Simulation summary

Compound  Space group  Case  Method  Remark  Thermopower S with 1e+18 carriers/cm³ at 600 K [uV/K]  Thermopower S with 1e+19 carriers/cm³ at 600 K [uV/K]  Thermopower S with 1e+20 carriers/cm³ at 600 K [uV/K]  Thermopower S with 1e+21 carriers/cm³ at 600 K [uV/K]
La2SiO5  C2/c  holes  r²SCAN + SOC  The holes are so heavy that they may hop rather than move in bands, which the calculation assumes  788  590  392  197
As3GeSi2  C2/m, No. 12  mobile electrons  r²SCAN + SOC  The undoped crystal's own electrons and holes change the coefficient by 10 μV/K or more up to 10¹⁸ per cm³ at 900 K, and the second set's often at heavier doping and lower temperature too. Those values hang on the gap, and on giving electrons and holes the same relaxation time. r2SCAN usually makes a gap too narrow. HSE06 gives these bands a gap of 1.24 eV  -580  -383  -195  -65
BrCuH6N2  C2/c, No. 15  positive charge carriers (holes)  r²SCAN + SOC  -  690  491  294  108
magnesium tin nitride  I-42d, No. 122  positive charge carriers (holes)  HSE06 + SOC  -  762  564  367  179